First-principles data

According to DFT (LDA), a nanosheet of W₃S₄Se₂ (-1.2% biaxial strain in its plane) (remark: doubtful) has a VBM depth below vacuum of 5.48 eV. At the DFT-PBE level, a nanosheet of BN (+1.6% biaxial strain in its plane) shows a VBM depth below vacuum of 5.87 eV.